First-principles data

We ran r2SCAN on HSE06 geometries on N_Si in diamond cubic Si (charge 0, spin 1/2, about C3v symmetry, nucleus: Si with 4 Si at 2.32 to 2.35 Å, 2.32 Å from the atom with the most spin, mean of 3 alike) and found that its Voronoi spin population of the atom is 0.022 electrons. When CH3C(CH2)CH3* → CH3CCH3* + CH2* on Si-terminated tetragonal WSi2(112) is calculated with rev-vdW-DF2, the d(C–C) at the saddle point for the bond being cleaved is 2.28 Å, the magnitude of the imaginary vibrational wavenumber at the saddle point, slab kept rigid is 500 cm^-1, the net charge on the adsorbate at the saddle point (Bader partitioning) is -1.47 e and the ZPE(TS) − ZPE(reactant state) is -0.11 eV. We ran one-shot HSE06 on r2SCAN+rVV10 orbitals and geometries on an isolated slab with 8 metal-atom layers built from bulk P21/c Hf0.5Zr0.5O2 in the (011) orientation (38 Å² in-plane cell with alternate Hf and Zr layers, 1 O replaced by 1 × 2 F at each of the two surfaces) (remark: this method missed its lab check; the k-mesh can miss a band edge) and found that its ionisation potential from the bulk valence band maximum at the higher-vacuum-level face is 9.00 eV and its IP (bulk VBM, lower-vacuum-level side) is 8.96 eV. When the gas-phase dissociation Ru(OMe)3⁺ → Ru(OMe)2⁺ + OCH3 is calculated with ωB97M-V//ωB97X-D3(BJ) (remark: not checked against measurements; a ground state's spin is unsure), the dissociation energy at 0 K is 2.70 eV. When Si_i in α-As2Te3 [C2/m] (optimal growth conditions for doping, Si at -0.28 eV on a chemical-potential scale where the pure element is 0) is calculated with r2SCAN+rVV10 with HSE06 band edges (remark: a lower state may be missing; not checked against measurements), the formation energy at the VBM for charge state +4 is 0.30 eV, the formation energy at the VBM for charge state +2 is 0.30 eV and the formation energy for EF in the middle of the band gap is 1.06 eV. We ran HSE06 on r2SCAN geometries on 4H-SiC (P63mc) with N on 6.25% of the C sites (3.0×10²¹ cm⁻³) (periodic array of neutral dopants, site beside 4 Si (quasi-cubic), at the undoped r2SCAN lattice, site symmetry 3m, no spin-orbit coupling) (remark: not checked against measurements; another form is close in energy, and other methods may prefer it) and found that its number of delocalised electrons contributed per dopant is 1. We ran r2SCAN+rVV10 on an isolated Co adatom on one Mo layer pseudomorphic with Ru(0001) (remark: this method missed its lab check on metal adatoms; functionals disagree on its spin; the added element's arrangement is assumed) and found that its adatom adsorption energy E_ads (gas-phase atom as zero, negative if bound) is -4.380 eV. When monoclinic Hf0.5Zr0.5O2, space group P21/c, doped with nickel (6.25% of cation sites) and containing 3.12% compensating oxygen vacancies (cell and ions relaxed to zero stress, single Hf15Zr15Ni2O62 SQS cell) is calculated with r2SCAN+rVV10, the density ρ is 7.747 g/cm³ and the effective polar phonon frequency is 349 cm^-1. We ran ωB97X-D3(BJ) on the TS of the ligand exchange TiI4(g) + Al(CH3)3(g) → Ti(CH3)I3(g) + Al(CH3)2I(g) (step 1 of the 2-step singlet mechanism) and found that its Al–I distance (bond formed in the reaction) is 2.80 Å and its Al–I Mayer BO (bond made in the reaction) is 0.29. When the gas-phase ion-pair formation e⁻ + SiH3(CH2SiMe3) → SiH3⁻ + CH2SiMe3⁺ (rearranged) + e⁻ is calculated with ωB97M-V//ωB97X-D3(BJ) (remark: not checked against measurements), the thermodynamic energy threshold E_thr at 0 K is 8.71 eV. We ran LAK on r2SCAN geometries on an In atom (bonded to 6 O; 3.84 Å from the defect) at interstitial H (charge +1; as a hydroxyl; nearest metals In at 2.9 Å, In at 2.9 Å, In at 2.9 Å, In at 3.1 Å and In at 3.1 Å) in am-In2O3 (remark: such values missed their lab check, which had only other elements; a learned potential made the glass) and found that its ¹¹⁵In quadrupole coupling C_Q (eQV_zz/h) is 205 MHz. We ran r²SCAN on S substituting for Al at the Σ5 (310)[001] symmetric tilt grain boundary in L12 Al3Sc (substituting on the most open Al site, one solute atom per 1.06 nm²) (remark: not checked against measurements) and found that its E_seg relative to a substitutional site in bulk Al3Sc (negative if bound) is -1.37 eV. When half-Heusler MgCuBi (after r2SCAN structural relaxation) is calculated with LAK + Boltzmann transport with a constant mean free path (remark: the same calculation in r2SCAN missed its lab check), the single-band carrier concentration at 295 K from the absolute value of the mean RH is 5.11 ×10²² cm⁻³ and the μH/λ at 295 K (mean free path λ in nm) is 0.370 cm2/V·s. When an O vacancy plus added NH near the interface between amorphous Al2O3 and the amorphous InGaZnO4 beneath it (in the amorphous InGaZnO4, 1.5 Å away from interface 1) is calculated with r²SCAN (remark: one site in one model; one charge is only metastable; the glass itself may hold the carrier; the same calculation in HSE06 missed its lab check), the thermodynamic charge-state transition energy (+2/+1) measured from the valence band top of amorphous InGaZnO4 is 1.66 eV. We ran HISS on V_O with 2 added H near the a-Al2O3/a-SiO2 interface (in the amorphous Al2O3, 1.2 Å away from interface 1) (remark: one site in one model; the passivant doesn't stay bonded at the defect; includes a wider rearrangement of the stack; an unsure charge correction; the same calculation in HSE06 missed its lab check) and found that its thermodynamic charge-state transition energy (+4/+2) measured from the valence band top of amorphous Al2O3 is 3.00 eV. We ran one-shot HSE06 on r2SCAN+rVV10 orbitals and geometries on an unsupported 8-cation-layer (101) slab cleaved from ferroelectric o-ZrO2 (Pca21) (c is the polar axis, no adsorbates, in-plane lattice allowed to relax, areas and surface polarity labels refer to the as-cut slab) (remark: not checked against measurements) and found that its E(parent bulk) − E(monoclinic P21/c bulk) is 62.4 meV per cation. When Se on Au's site at the intrinsic stacking fault on (111) in Au [Fm-3m] is calculated with RPBE on r2SCAN geometries (remark: not checked against measurements; a lower structure may be missing), the ΔE_seg (site adjacent to the fault plane, nearest position, negative = segregation favored) is -0.085 eV. When an In atom (bonded to 5 O at 2.10 to 2.23 Å) in low-density a-InGaZnO4 model with ρ = 5.24 g·cm⁻³ (defect-free, melt-quenched sample 4) is calculated with HSE06 on r2SCAN geometries (remark: such values missed their lab check, which had only other elements; a learned potential made the glass), the ¹¹⁵In quadrupole coupling C_Q (eQV_zz/h) is 331 MHz. When bond scission in SiClF* yielding SiCl* + F* on hexagonal MoSi2(10-11) terminated by Si atoms is calculated with rev-vdW-DF2 (remark: not checked against measurements), the energy of reaction with all species adsorbed separately is -0.05 eV. We ran r²SCAN on an O atom (bonded to 3 In and 1 Zn; 2.98 Å from the defect) at interstitial H (charge -1; as H on metal; nearest metals Zn at 1.7 Å, In at 2.0 Å, In at 3.0 Å, Zn at 3.1 Å and In at 3.5 Å) in a-InGaZnO (In:Ga:Zn = 5:1:3) (remark: not checked against measurements; a learned potential made the glass; usually not the lowest form at this charge; without the cell's charged background, about 0.2 eV higher per unit of positive charge; with the core hole its sign may differ) and found that its initial-state ΔBE(O 1s) vs. the O mean in the defect-free film is -0.24 eV and its initial-state O 1s core-level binding energy shift relative to the same atom in the defect-free structure is -0.09 eV. We ran transition-state theory on HSE06-D3(BJ)//r2SCAN+rVV10 on the reaction [C7H18NO2Si]* + Ru(tmm)(CO)3 → [C7H18NO2Si]Ru(tmm)(CO)2* + CO (Ru(tmm)(CO)3 = tricarbonyl(trimethylenemethane)ruthenium) at a full inhibitor layer of (3-aminopropyl)triethoxysilane (bound by APTES + H* → SiC7H18NO2* + C2H6O; 1.4 per nm²) on amorphous SiO2 surface with an OH density of 4.1 nm⁻² (1.45 nm² slab cell, gas phase at 10 Pa) (remark: not checked against measurements; an unconfirmed saddle; one patch of a glass that a learned potential made; other bonds change too; the slab has a lower form; with estimated vibrations) and found that its Arrhenius activation energy of the reaction from the adsorbed state at 250 °C is 1.67 eV, its lg(k/s⁻¹) for the reaction starting from the adsorbed state, 250 °C is -4.2, its log10(k_rev/s⁻¹) at 250 °C is 4.2 and its base-10 logarithm of the reactive sticking coefficient, 250 °C is -16.7. When Cu_Si in cubic CoSi [P213] is calculated with PBEsol (remark: not checked against measurements), the E_f − E_f,min for Cu sites, Co-rich limit bounded by zero native defect formation energy is 0.00 eV, the E_f − E_f,min for Cu sites, Si-rich limit bounded by zero native defect formation energy is 2.28 eV and the defect formation energy relative to the lowest-energy Cu site, with chemical potentials halfway between their extremes is 0.25 eV. We ran r²SCAN on the N_O-Li_Ga complex in monoclinic Ga2O3 (charge 0, at a 6-fold site of Ga and a 3-fold site of O, C1 symmetry, local vibrational mode: the only one, mainly a stretch of O-N) (remark: its lab check passed, but had no case like this) and found that its harmonic wavenumber is 1057 cm^-1, its harmonic LVM frequency (defect nitrogen as ¹⁵N instead of ¹⁴N) is 1037 cm^-1 and its ¹⁸O-labelled mode wavenumber in the harmonic approximation (label replacing one ¹⁶O at 1.37 Å from the N of the defect) is 1031 cm^-1. We ran HSE06 on r2SCAN geometries on an O atom (bonded to 2 In and 1 Ga; 2.80 Å from the defect) at interstitial H (charge -1; as H on metal; nearest metals In at 1.8 Å, In at 1.9 Å, Ga at 3.1 Å, In at 3.2 Å and In at 3.4 Å) in amorphous In-Ga oxide (In:Ga = 3:1) (remark: such values missed their lab check; a learned potential made the glass; usually not the lowest form at this charge; includes a lasting rearrangement of the glass; the sign means little, as η is near 1) and found that its ¹⁷O quadrupole coupling C_Q (eQV_zz/h) is -4.59 MHz.